Relaxed structures from a DFT study of Ti on Ge's site at the 90° Shockley partial in Ge (Fd-3m)

They can include metastable forms and reference structures, such as a clean host or a free molecule. Learned potentials proposed many of the starting structures, and made any amorphous part.

The defect in the dipole's cell (Ge575Ti), relaxed in r2SCAN:
576
Lattice="19.6782 -19.7375 0.0104 21.9969 19.7375 -0.0297 0 0 16.0607" pbc="T T T"
Ge 20.502 -16.856 0.03
Ge 22.783 -16.018 0.021
Ge 15.724 -13.57 0.024
Ge 22.692 -13.561 0.013
Ge 18.046 -12.742 0.022
Ge 24.971 -12.697 0.005
Ge 11.009 -10.297 0.024
Ge 18.017 -10.272 0.013
Ge 24.942 -10.256 -0.002
Ge 20.341 -9.452 0.007
Ge 20.374 -6.988 0.003
Ge 15.732 -6.157 0.002
Ge 22.699 -6.163 -0.006
Ge 8.611 -6.145 0.015
Ge 36.308 -3.775 0.028
Ge 8.527 -3.668 0.004
Ge 15.835 -3.687 0
Ge 22.809 -3.7 -0.008
Ge 3.826 -2.879 0.031
Ge 18.209 -2.877 -0.005
Ge 31.808 -2.882 0.004
Ge 38.249 -0.462 0.032
Ge 18.527 -0.424 0.002
Ge 35.494 2.816 0.03
Ge 7.672 2.917 -0.002
Ge 21.155 2.871 -0.008
Ge 14.358 3.021 0.012
Ge 30.633 3.585 0.026
Ge 23.504 3.7 -0.012
Ge 37.809 3.696 0.011
Ge 16.661 3.767 -0.003
Ge 30.653 6.087 0.014
Ge 16.72 6.204 0
Ge 23.611 6.162 -0.008
Ge 33 6.934 0.006
Ge 19.025 7.008 -0.007
Ge 25.953 6.971 -0.006
Ge 25.982 9.441 -0.003
Ge 19.044 9.457 0
Ge 14.452 10.259 0.019
Ge 21.348 10.282 -0.006
Ge 28.316 10.256 0.01
Ge 14.418 12.693 0.042
Ge 21.312 12.739 0
Ge 28.289 12.736 0
Ge 16.701 13.521 0.003
Ge 23.618 13.563 -0.004
Ge 23.52 16.023 0.002
Ge 18.887 16.821 0.013
Ge 3.494 -0.415 0.097
Ge 1.128 0.416 0.055
Ge 7.949 0.449 0.079
Ge 35.895 0.35 0.059
Ge 13.925 0.643 0.272
Ti 33.119 -0.769 0.445
Ge 11.605 0.65 1.305
Ge 11.042 3.002 1.84
Ge 12.197 -6.082 1.946
Ge 12.234 -3.577 1.877
Ge 28.973 -0.471 1.905
Ge 24.359 0.403 1.915
Ge 8.718 7.074 1.933
Ge 17.041 -16.847 2.04
Ge 19.338 -16.013 2.037
Ge 19.234 -13.555 2.026
Ge 26.126 -13.523 1.998
Ge 14.509 -12.789 2.032
Ge 21.537 -12.73 2.018
Ge 14.504 -10.293 2.017
Ge 21.503 -10.272 2.011
Ge 28.38 -10.24 1.973
Ge 16.843 -9.459 2.023
Ge 30.695 -9.481 1.991
Ge 9.839 -9.437 2.031
Ge 23.806 -9.438 2.007
Ge 30.686 -7.058 1.992
Ge 16.877 -6.98 2.021
Ge 23.836 -6.986 2.001
Ge 9.843 -6.927 2.018
Ge 19.223 -6.167 2.013
Ge 26.147 -6.17 1.988
Ge 5.032 -3.689 2.044
Ge 19.331 -3.699 2.013
Ge 26.247 -3.717 1.982
Ge 21.682 -2.872 1.997
Ge 28.562 -2.912 2.008
Ge 35.212 -2.937 2.05
Ge 7.353 -2.827 2.05
Ge 14.679 -2.815 1.985
Ge 21.981 -0.418 1.976
Ge 17.493 0.425 2.031
Ge 39.36 0.426 2.018
Ge 31.765 2.656 2.044
Ge 4.264 2.889 2.023
Ge 17.719 2.883 2.008
Ge 24.668 2.857 1.978
Ge 34.175 3.529 2.026
Ge 27.066 3.635 1.968
Ge 20.042 3.707 2.001
Ge 6.509 3.771 1.983
Ge 13.272 3.9 1.993
Ge 27.132 6.119 1.986
Ge 34.171 6.051 2.012
Ge 20.145 6.165 2
Ge 13.297 6.305 2.004
Ge 29.494 6.915 2.034
Ge 15.606 7.038 2.008
Ge 22.466 6.994 1.998
Ge 29.509 9.422 2.015
Ge 15.607 9.467 2.018
Ge 22.498 9.456 2.003
Ge 17.9 10.283 2.007
Ge 24.82 10.279 2.002
Ge 17.86 12.728 2.013
Ge 24.793 12.746 2.007
Ge 20.149 13.554 2.01
Ge 27.114 13.579 2.008
Ge 20.052 16.005 2.018
Ge 22.329 16.848 2.008
Ge 22.011 19.31 2.017
Ge 32.953 -6.19 2.051
Ge 32.908 -3.727 2.08
Ge 15.178 -0.384 2.081
Ge 4.667 0.436 2.102
Ge 34.837 -0.483 2.211
Ge 7.082 -0.356 2.204
Ge 31.399 0.139 2.221
Ge 11.739 -0.355 3.61
Ge 11.129 -2.764 3.912
Ge 25.406 -0.429 3.943
Ge 27.744 0.352 3.863
Ge 9.886 3.856 3.861
Ge 9.872 6.28 3.917
Ge 20.51 -16.848 4.046
Ge 22.79 -16.009 4.04
Ge 15.745 -13.558 4.035
Ge 22.69 -13.557 4.027
Ge 18.062 -12.734 4.033
Ge 24.978 -12.726 4.016
Ge 11.007 -10.306 4.033
Ge 18.029 -10.27 4.025
Ge 24.94 -10.283 4.01
Ge 20.35 -9.451 4.019
Ge 27.232 -9.464 3.989
Ge 13.335 -9.429 4.015
Ge 20.382 -6.99 4.014
Ge 27.236 -7.037 3.996
Ge 13.351 -6.923 3.989
Ge 29.544 -6.302 3.999
Ge 22.702 -6.16 4.007
Ge 8.681 -6.056 4.036
Ge 15.714 -6.129 4.027
Ge 29.579 -3.9 3.999
Ge 22.812 -3.704 3.998
Ge 15.79 -3.647 4.031
Ge 8.668 -3.533 4.029
Ge 3.798 -2.885 4.042
Ge 18.186 -2.862 4.022
Ge 25.137 -2.881 3.984
Ge 3.469 -0.421 4.05
Ge 38.323 -0.427 4.048
Ge 1.139 0.425 4.036
Ge 20.88 0.417 4.017
Ge 28.188 2.787 4.002
Ge 14.293 2.909 3.977
Ge 21.169 2.872 4.002
Ge 35.523 2.875 4.026
Ge 7.62 3.018 4.017
Ge 16.605 3.714 4.011
Ge 23.52 3.697 3.986
Ge 37.838 3.718 4.016
Ge 16.697 6.168 4.012
Ge 23.623 6.164 3.997
Ge 32.999 6.92 4.019
Ge 19.007 6.986 4.006
Ge 25.969 6.975 3.99
Ge 12.16 7.077 4.007
Ge 19.034 9.438 4.009
Ge 12.151 9.497 4.01
Ge 26.002 9.456 4.001
Ge 14.454 10.28 4.016
Ge 21.338 10.27 4.012
Ge 28.34 10.292 4.011
Ge 14.429 12.716 4.033
Ge 21.304 12.727 4.017
Ge 28.337 12.791 4.009
Ge 16.716 13.531 4.029
Ge 23.606 13.555 4.012
Ge 23.502 16.013 4.015
Ge 18.904 16.843 4.03
Ge 36.328 -3.766 4.063
Ge 18.505 -0.409 4.076
Ge 14.035 0.447 4.06
Ge 36.006 0.442 4.091
Ge 30.643 3.504 4.084
Ge 30.66 6.033 4.053
Ge 31.802 -2.987 4.168
Ge 8.045 0.629 4.308
Ge 31.281 -0.623 4.651
Ge 10.356 0.641 5.346
Ge 28.964 -0.634 5.714
Ge 10.92 2.983 5.87
Ge 19.231 -13.558 6.046
Ge 26.122 -13.51 6.039
Ge 14.556 -12.735 6.041
Ge 21.534 -12.735 6.038
Ge 14.529 -10.258 6.021
Ge 21.496 -10.278 6.03
Ge 28.384 -10.257 5.992
Ge 23.8 -9.452 6.017
Ge 30.684 -9.458 6.027
Ge 9.837 -9.446 6.04
Ge 16.862 -9.442 6.03
Ge 16.893 -6.973 6.022
Ge 23.821 -7.004 6.015
Ge 30.68 -7.037 6.03
Ge 9.842 -6.939 6.038
Ge 19.235 -6.163 6.02
Ge 26.127 -6.197 6.003
Ge 12.191 -6.091 6.013
Ge 26.196 -3.76 5.999
Ge 5.012 -3.708 6.038
Ge 19.347 -3.702 6.015
Ge 12.22 -3.587 5.987
Ge 28.501 -3.008 5.978
Ge 21.696 -2.871 6.006
Ge 7.314 -2.821 6.027
Ge 22.003 -0.42 6.009
Ge 24.346 0.417 5.97
Ge 39.428 0.431 6.047
Ge 4.267 2.9 6.038
Ge 17.706 2.874 6.018
Ge 24.646 2.871 5.999
Ge 13.232 3.744 5.993
Ge 20.038 3.699 6.007
Ge 27.023 3.674 5.986
Ge 6.518 3.793 6.046
Ge 27.115 6.145 6.004
Ge 34.233 6.149 6.029
Ge 13.266 6.191 5.998
Ge 20.143 6.161 6.012
Ge 29.474 6.939 6.026
Ge 8.731 7.048 5.952
Ge 15.569 7.004 6.013
Ge 22.468 6.983 6.006
Ge 15.585 9.449 6.023
Ge 22.498 9.446 6.014
Ge 29.501 9.436 6.018
Ge 17.892 10.252 6.018
Ge 24.82 10.265 6.011
Ge 17.867 12.695 6.023
Ge 24.787 12.732 6.015
Ge 20.149 13.553 6.026
Ge 27.105 13.563 6.015
Ge 20.06 16.009 6.035
Ge 22.341 16.851 6.03
Ge 22.084 19.323 6.043
Ge 17.033 -16.849 6.065
Ge 19.333 -16.017 6.057
Ge 32.979 -6.259 6.072
Ge 32.957 -3.84 6.123
Ge 35.178 -2.918 6.053
Ge 14.633 -2.814 6.064
Ge 6.797 -0.383 6.138
Ge 34.936 -0.447 6.063
Ge 4.49 0.432 6.087
Ge 17.324 0.43 6.085
Ge 32.002 2.786 6.112
Ge 34.318 3.675 6.055
Ge 14.896 -0.346 6.198
Ge 32.635 0.377 6.408
Ge 10.224 -0.39 7.625
Ge 27.941 0.344 7.801
Ge 10.85 -2.802 7.919
Ge 25.52 -0.431 7.929
Ge 9.888 3.841 7.911
Ge 22.696 -13.557 8.046
Ge 24.975 -12.691 8.038
Ge 18.022 -10.266 8.044
Ge 24.947 -10.249 8.029
Ge 13.344 -9.452 8.03
Ge 20.345 -9.447 8.037
Ge 27.249 -9.432 8
Ge 13.377 -6.963 8.004
Ge 20.375 -6.984 8.033
Ge 27.268 -6.992 8.011
Ge 15.732 -6.157 8.032
Ge 22.7 -6.161 8.024
Ge 29.575 -6.191 8.031
Ge 8.61 -6.144 8.043
Ge 36.325 -3.795 8.033
Ge 8.526 -3.667 8.034
Ge 15.835 -3.687 8.029
Ge 22.809 -3.699 8.02
Ge 29.609 -3.746 8.031
Ge 18.209 -2.876 8.023
Ge 25.142 -2.875 8.003
Ge 18.529 -0.424 8.027
Ge 38.344 -0.434 8.048
Ge 20.866 0.418 7.997
Ge 36.04 0.385 8.046
Ge 28.209 2.81 7.962
Ge 7.671 2.917 8.029
Ge 21.156 2.872 8.017
Ge 14.358 3.019 8.04
Ge 30.621 3.585 8.033
Ge 23.504 3.699 8.008
Ge 16.66 3.768 8.021
Ge 30.65 6.087 8.029
Ge 16.719 6.206 8.02
Ge 23.611 6.161 8.017
Ge 9.864 6.263 7.961
Ge 32.997 6.938 8.029
Ge 12.163 7.036 8.001
Ge 19.026 7.008 8.022
Ge 25.953 6.97 8.014
Ge 25.982 9.44 8.022
Ge 12.157 9.456 8.005
Ge 19.045 9.456 8.029
Ge 14.457 10.254 8.041
Ge 21.35 10.28 8.024
Ge 28.315 10.256 8.028
Ge 21.314 12.737 8.032
Ge 28.288 12.736 8.024
Ge 16.718 13.508 8.024
Ge 23.619 13.562 8.029
Ge 23.521 16.022 8.037
Ge 18.896 16.835 8.039
Ge 20.508 -16.852 8.069
Ge 22.788 -16.015 8.057
Ge 15.736 -13.559 8.057
Ge 18.055 -12.733 8.054
Ge 11.007 -10.294 8.052
Ge 3.827 -2.879 8.066
Ge 3.504 -0.414 8.146
Ge 1.146 0.42 8.12
Ge 7.944 0.449 8.112
Ge 35.528 2.825 8.067
Ge 37.829 3.712 8.052
Ge 14.432 12.685 8.07
Ge 31.92 -2.987 8.164
Ge 13.926 0.641 8.3
Ge 32.482 -0.646 8.687
Ge 11.606 0.648 9.334
Ge 34.753 -0.636 9.843
Ge 12.234 -3.575 9.907
Ge 28.778 -0.446 9.942
Ge 24.337 0.408 9.941
Ge 11.043 3 9.869
Ge 26.123 -13.528 10.03
Ge 14.5 -10.297 10.047
Ge 21.5 -10.274 10.042
Ge 28.374 -10.251 10.004
Ge 30.687 -9.5 10.02
Ge 23.804 -9.439 10.038
Ge 30.678 -7.082 10.021
Ge 23.831 -6.987 10.031
Ge 9.843 -6.925 10.047
Ge 19.219 -6.168 10.043
Ge 26.141 -6.169 10.018
Ge 12.198 -6.08 9.977
Ge 19.327 -3.701 10.042
Ge 26.234 -3.716 10.016
Ge 21.675 -2.873 10.023
Ge 28.546 -2.911 10.045
Ge 14.68 -2.814 10.015
Ge 21.967 -0.418 10.003
Ge 17.72 2.886 10.035
Ge 24.655 2.861 10.005
Ge 34.163 3.529 10.05
Ge 27.047 3.647 9.993
Ge 20.044 3.707 10.03
Ge 6.508 3.767 10.016
Ge 13.273 3.897 10.022
Ge 27.125 6.129 10.013
Ge 34.156 6.053 10.035
Ge 20.146 6.165 10.031
Ge 13.299 6.301 10.032
Ge 29.483 6.934 10.046
Ge 15.61 7.029 10.033
Ge 22.468 6.992 10.027
Ge 8.714 7.065 9.963
Ge 29.504 9.434 10.036
Ge 15.613 9.453 10.041
Ge 22.499 9.454 10.034
Ge 17.902 10.28 10.038
Ge 24.821 10.275 10.031
Ge 17.863 12.724 10.045
Ge 24.794 12.743 10.038
Ge 20.149 13.555 10.042
Ge 27.115 13.575 10.038
Ge 20.046 16.007 10.047
Ge 22.325 16.846 10.044
Ge 17.04 -16.856 10.081
Ge 19.335 -16.017 10.074
Ge 19.231 -13.558 10.059
Ge 14.501 -12.795 10.06
Ge 21.534 -12.732 10.05
Ge 16.839 -9.462 10.053
Ge 9.837 -9.434 10.059
Ge 16.874 -6.982 10.052
Ge 32.965 -6.292 10.113
Ge 5.032 -3.693 10.076
Ge 35.213 -3.024 10.059
Ge 7.353 -2.829 10.082
Ge 15.183 -0.383 10.11
Ge 4.67 0.434 10.148
Ge 17.499 0.427 10.058
Ge 39.338 0.414 10.09
Ge 31.697 2.769 10.112
Ge 4.264 2.886 10.058
Ge 21.998 19.307 10.078
Ge 32.951 -3.871 10.17
Ge 7.083 -0.357 10.242
Ge 31.065 0.365 10.369
Ge 11.743 -0.356 11.639
Ge 11.131 -2.764 11.943
Ge 27.649 0.384 11.93
Ge 9.887 3.85 11.891
Ge 9.871 6.273 11.946
Ge 24.974 -12.73 12.047
Ge 24.935 -10.286 12.04
Ge 20.338 -9.463 12.049
Ge 27.228 -9.469 12.018
Ge 13.333 -9.427 12.045
Ge 20.372 -7 12.044
Ge 27.229 -7.041 12.024
Ge 13.351 -6.922 12.019
Ge 29.539 -6.311 12.023
Ge 22.692 -6.167 12.036
Ge 29.569 -3.905 12.028
Ge 22.795 -3.709 12.028
Ge 25.114 -2.884 12.014
Ge 25.339 -0.426 11.99
Ge 38.117 -0.447 12.042
Ge 35.67 0.336 11.992
Ge 28.147 2.818 12.041
Ge 35.462 2.819 12.047
Ge 14.295 2.91 12.007
Ge 21.168 2.872 12.035
Ge 7.622 3.014 12.049
Ge 16.608 3.713 12.041
Ge 23.518 3.697 12.021
Ge 37.793 3.674 12.043
Ge 16.698 6.167 12.044
Ge 23.623 6.165 12.029
Ge 32.992 6.927 12.048
Ge 19.008 6.987 12.039
Ge 25.968 6.976 12.025
Ge 12.159 7.065 12.036
Ge 19.033 9.44 12.044
Ge 12.15 9.481 12.038
Ge 26.001 9.457 12.033
Ge 21.338 10.269 12.043
Ge 28.34 10.292 12.042
Ge 21.301 12.727 12.049
Ge 28.338 12.789 12.04
Ge 23.605 13.551 12.045
Ge 23.498 16.01 12.048
Ge 20.507 -16.854 12.081
Ge 22.787 -16.012 12.073
Ge 15.717 -13.591 12.064
Ge 22.687 -13.562 12.058
Ge 18.039 -12.756 12.063
Ge 11.005 -10.301 12.063
Ge 18.016 -10.287 12.055
Ge 8.682 -6.057 12.067
Ge 15.713 -6.129 12.057
Ge 36.321 -3.776 12.094
Ge 15.79 -3.646 12.062
Ge 8.67 -3.535 12.061
Ge 3.796 -2.89 12.075
Ge 18.186 -2.861 12.052
Ge 3.46 -0.427 12.093
Ge 18.506 -0.407 12.108
Ge 1.123 0.419 12.087
Ge 14.039 0.447 12.09
Ge 20.881 0.417 12.053
Ge 30.576 3.613 12.122
Ge 30.63 6.104 12.086
Ge 14.466 10.228 12.054
Ge 14.448 12.643 12.078
Ge 16.711 13.519 12.064
Ge 18.886 16.845 12.056
Ge 31.804 -3.016 12.189
Ge 8.053 0.626 12.34
Ge 31.205 -0.654 12.633
Ge 10.363 0.64 13.377
Ge 28.905 -0.656 13.726
Ge 10.923 2.982 13.901
Ge 28.377 -10.269 14.02
Ge 23.79 -9.462 14.047
Ge 23.809 -7.014 14.044
Ge 26.113 -6.21 14.03
Ge 12.192 -6.09 14.044
Ge 26.166 -3.774 14.024
Ge 19.343 -3.704 14.047
Ge 12.221 -3.586 14.018
Ge 28.466 -3.034 14
Ge 21.691 -2.873 14.042
Ge 24.333 0.42 14.034
Ge 39.284 0.4 14.05
Ge 24.639 2.873 14.04
Ge 13.234 3.743 14.024
Ge 20.039 3.699 14.041
Ge 27.012 3.681 14.041
Ge 13.267 6.189 14.03
Ge 20.143 6.161 14.045
Ge 27.112 6.151 14.045
Ge 8.728 7.039 13.981
Ge 22.468 6.983 14.04
Ge 22.498 9.446 14.046
Ge 24.821 10.263 14.044
Ge 24.788 12.73 14.047
Ge 27.106 13.558 14.047
Ge 17.004 -16.868 14.088
Ge 19.31 -16.034 14.083
Ge 19.216 -13.573 14.074
Ge 26.119 -13.515 14.068
Ge 14.543 -12.745 14.069
Ge 21.522 -12.747 14.067
Ge 14.523 -10.265 14.051
Ge 21.487 -10.289 14.06
Ge 30.676 -9.479 14.052
Ge 9.837 -9.446 14.074
Ge 16.857 -9.448 14.06
Ge 30.667 -7.064 14.051
Ge 16.89 -6.978 14.053
Ge 9.844 -6.939 14.07
Ge 32.969 -6.314 14.082
Ge 19.232 -6.166 14.051
Ge 5.014 -3.713 14.069
Ge 35.14 -2.96 14.093
Ge 7.316 -2.824 14.057
Ge 14.634 -2.813 14.096
Ge 34.72 -0.498 14.131
Ge 21.995 -0.421 14.055
Ge 4.499 0.43 14.114
Ge 17.325 0.431 14.119
Ge 4.268 2.897 14.068
Ge 17.707 2.876 14.052
Ge 31.933 2.859 14.093
Ge 34.283 3.662 14.073
Ge 6.518 3.789 14.076
Ge 34.218 6.14 14.058
Ge 15.573 6.993 14.053
Ge 29.466 6.959 14.079
Ge 15.589 9.434 14.07
Ge 29.498 9.448 14.06
Ge 17.889 10.255 14.054
Ge 17.858 12.701 14.063
Ge 20.141 13.555 14.056
Ge 20.05 16.012 14.06
Ge 22.331 16.851 14.059
Ge 21.998 19.314 14.061
Ge 32.925 -3.908 14.153
Ge 6.803 -0.386 14.167
Ge 14.897 -0.345 14.23
Ge 32.287 0.437 14.483
Ge 10.228 -0.39 15.655
Ge 10.851 -2.803 15.95
Ge 27.997 0.323 15.865
Ge 9.889 3.842 15.941
Ge 27.242 -9.442 16.028
Ge 13.378 -6.964 16.035
Ge 27.256 -7.006 16.036
Ge 29.571 -3.79 16.044
Ge 25.143 -2.876 16.037
Ge 25.553 -0.433 15.972
Ge 20.863 0.419 16.04
Ge 28.225 2.798 15.997
Ge 9.864 6.264 15.992
Ge 12.162 7.037 16.033
Ge 12.155 9.458 16.037
Ge 13.344 -9.453 16.061
Ge 29.562 -6.222 16.051
